compound; space group; case; theory; remark; surface energy σ [J/m^2]; measured
Sc5Pb3 (0001); P63/mcm; -; r²SCAN+rVV10; -; 1.2; -
Nb5Mo5Si6 (51-3); Cm; -; r2SCAN; -; 2.5; -
ZrRhSi (112); Pnma; -; r2SCAN; -; 2.1; -
K3Ni2O4; Cmcm; (10-1) surface; r²SCAN+U+rVV10; -; 0.5; -
La2Au17 (10-11); R-3m; -; r2SCAN; -; 0.8; -
AgGaSeS (010); Cc; -; r2SCAN; -; 0.4; -
Pd5SnSi (112); P4/mmm; -; r2SCAN; -; 1.5; -
Sc4Te5S; C2/m; (001) surface; r²SCAN+rVV10; -; 0.4; -
Hg8Cd3WTe12 (110); P1; -; r²SCAN+rVV10; -; 0.2; -
LaBi3Te6 (10-17); R3m; -; r2SCAN; may be polar; 0.4; -
Ho2Al3 (011); Fdd2; -; r2SCAN; -; 1.4; -
BaSn2O5 (010); Pnma; -; r2SCAN; -; 0.9; -
Gd3CuO6 (1-10); P-1; -; r2SCAN; -; 0.9; -
SrCaGe; Pnma; (001) surface; r²SCAN+rVV10; -; 0.8; -
ordered Mg0.8Zn0.2Se (102); P21; -; r2SCAN; -; 0.5; -
TbSnGe (041); Cmcm; -; r²SCAN+rVV10; -; 1.0; -
GaGe2Sb (001); I-42d; -; r²SCAN+rVV10; -; 0.8; -
ScAu2Al (331); Fm-3m; -; r²SCAN+rVV10; -; 1.4; -
DyNiSi2 (131); Cmcm; spin-paired calculation; r2SCAN; -; 1.5; -
Ta5Si3N (21-32); P63/mcm; -; r2SCAN; -; 2.4; -
wurtzite InSb (21-30); -; -; r²SCAN+rVV10; -; 0.5; -
Mg3Se2S (101); Cc; -; r²SCAN+rVV10; -; 0.7; -
Y2CuS (111); Cmcm; -; r2SCAN; -; 1.0; -
post-perovskite Fe2O3; Cmcm; (021) surface; r²SCAN+U+rVV10; -; 1.4; Fe2O3 (haematite, R-3c): mean surface energy 1.357 J/m² (surface free energy in vacuo)
RbCuTe2; P21/c; (011) surface; r²SCAN+rVV10; -; 0.3; -
MgIn2S4 (0001); R-3m; -; r²SCAN+rVV10; -; 0.1; -
Cu2GaTe3; Imm2; (051) surface; r²SCAN+rVV10; -; 0.6; -
Rb3GeSe3 (111); C2/c; -; r²SCAN+rVV10; -; 0.4; -
Te2SeO7 (120); Pmn21; -; r²SCAN+rVV10; -; 0.4; -
Zr3RuO (010); Cmcm; -; r2SCAN; -; 1.4; -
Ba3O2; I41md; (111) surface; r2SCAN; perhaps lowered by a distortion; 0.3; -
LaGaSn (010); Cmcm; -; r²SCAN+rVV10; -; 0.7; -